Task: estimate the r2SCAN+rVV10 result for the reaction O-H* + O-GeH3* → (O)2GeH2* + H2 (later ligand exchange; following O-H* + Ge2H6 → O-GeH3* + GeH4; the grafted Ge is bonded to one O of the surface; GeH3 = germyl) on OH-terminated amorphous SiO2 (4.1 OH/nm²) (1.45 nm² cell) (remark: may be largely strain; one patch of a glass that a learned potential made).
Answer: change in zero-point energy on reaction to the separated products -0.20 eV

Q: What does r2SCAN+rVV10 give for the etch step *Al + *NH + HF(g) + HF(g) → *Al-F + *NH-H + HF(g) (HF splitting its H-F bond over Al and NH, with a second HF as the proton's relay) on AlN(10-10) with all top-layer Al and N atoms singly terminated by NH2 and H, respectively (0.93 nm² cell) (remark: other bonds change too)?
A: The ΔE_ZPE (separated reactants → separated products) is 0.15 eV.

Task: estimate the r2SCAN+rVV10 result for the etch step (*Si)2(*SiH)SiF + HF(g) → (*Si)(*SiH)SiF2 + *SiH (HF breaking the Si-Si back bond; doped with P; P in place of a subsurface Si, two bonds from the site) on Si(100)-(2×1):H with one H per dimer atom (1.18 nm² cell) (remark: a state is metallic, and so sensitive to the k-mesh; for very heavy doping, and the dopant's effect is uncertain by about 0.1 eV).
Answer: ΔZPE of reaction, from isolated reactants to product 0.02 eV

Q: What does r2SCAN+rVV10 give for the reaction O-H* + O-Zr(C5H5)(NMe2)2* → (O)2Zr(C5H5)(NMe2)* + HNMe2 (later ligand exchange; following O-H* + ZrCp(NMe2)3 → O-Zr(C5H5)(NMe2)2* + HNMe2; the grafted Zr is bonded to one O and one OH of the surface) on hydroxylated hexagonal La2O3(0001) surface with 10.0 OH/nm² (1.20 nm² cell) (remark: may be largely strain; other bonds change too)?
A: The change in zero-point energy on reaction to the separated products is 0.00 eV.

Q: What does r2SCAN+rVV10 give for the reaction La-O + HF → La-F + H-O of one molecule with one La-O bond in La2Hf2O7 (amorphous) (at one 2.55 Å bond picked as typical, with the attacked La bonded to 8 O, and the leaving O to 1 Hf and 3 La at angles of 90°, 102° and 103° to the bond) (remark: a learned potential made the glass; other bonds change too; the molecule falls apart with no barrier; the attacked bond doesn't fully break)?
A: The ZPVE contribution to the reaction energy ΔEr (w.r.t. the gas-phase reactant and guest-free glass) is 0.11 eV.

Task: estimate the r2SCAN+rVV10 result for the reaction In-O + CH3OH → In-OCH3 + H-O of one molecule with one In-O bond in amorphous In2O3 (at one 2.05 Å bond picked as typical, with the attacked In bonded to 6 O, and the leaving O to 3 In at angles of 102° and 130° to the bond) (remark: a learned potential made the glass; other bonds change too; the molecule falls apart with no barrier; the attacked bond doesn't fully break; includes a lasting rearrangement of the glass).
Answer: ZPVE contribution to the reaction energy ΔEr (w.r.t. the gas-phase reactant and guest-free glass) 0.12 eV

Q: What does r2SCAN+rVV10 give for the reaction Ga-O + HCl → Ga-Cl + H-O of one molecule with one Ga-O bond in amorphous InGaZnO4 (at one 1.87 Å bond picked for a low transition state, with the attacked Ga bonded to 5 O, and the leaving O to 2 Ga and 1 Zn at angles of 115° and 123° to the bond) (remark: a learned potential made the glass; other bonds change too; the molecule falls apart with no barrier; the attacked bond doesn't fully break; includes a lasting rearrangement of the glass)?
A: The ZPVE contribution to the reaction energy ΔEr (w.r.t. the gas-phase reactant and guest-free glass) is 0.12 eV.

Task: estimate the r2SCAN+rVV10 result for the ligand transfer F* + Al(C2H5)3 → C2H5* + AlF(C2H5)2, which hands C2H5 to a top Al atom (originally bonded to 3 O and 3 F) on fluorinated α-Al2O3(0001), with 15.3 F per nm² (1.37 nm² cell) (remark: a surface atom is also pulled from its site; the product has a lower form).
Answer: ZPVE correction to ΔE_rxn (separated products relative to separated reactants) -0.01 eV

Q: What does r2SCAN+rVV10 give for the etch step (*N)2SiF2 + H(g) → (*N)SiF2• + *NH (H• breaking the Si-N back bond, from the N side; once the site has reacted with 1 HF) on amorphous Si3N4 with 4.3 F and 4.3 NH per nm² (at a site with one Si that starts bonded to F at 1.58, F at 1.58, N at 1.72 and N at 1.74 Å, whose 1.74 Å bond breaks, 1.16 nm² cell) (remark: its edge-sharing tetrahedra may be unusually reactive; one patch of a glass that a learned potential made; one site of one small amorphous model; the surface is metastable, as it has a lower form)?
A: The ΔZPE of reaction, from isolated reactants to product is 0.27 eV.

Q: What does r2SCAN+rVV10 give for the ligand transfer Cl* + CF3COOH → CF3COO* + HCl, which hands CF3COO to a top Hf atom (originally bonded to 4 O and 3 Cl) on chlorinated m-HfO2(-111) with 9.2 Cl/nm² (1.31 nm² cell) (remark: a far lower form of the product probably exists; includes the strain of a crowded layer; the product has a lower form)?
A: The ZPVE correction to ΔE_rxn (separated products relative to separated reactants) is -0.14 eV.

Task: estimate the r2SCAN+rVV10 result for the reaction C(CH3)3* → H* + CH2C(CH3)2(g) (β-hydride elimination; the group's β H atom goes to the Ge atom that bore the alkyl) at the two atoms of one dimer (Ge-C(CH3)3 and Ge-H) on otherwise H-saturated Ge(001)(2×1) (2.56 nm² cell).
Answer: change in zero-point energy on reaction to the separated products -0.17 eV

Task: estimate the r2SCAN+rVV10 result for the ligand transfer F* + AlCl(CH3)2 → CH3* + AlFCl(CH3), which hands CH3 to a top Mg atom (originally bonded to 5 F; already with 1 CH3 in place of as many F) on MgF2(110) (1.58 nm² cell) (remark: the ligand ends on another atom).
Answer: ZPVE correction to ΔE_rxn (separated products relative to separated reactants) -0.01 eV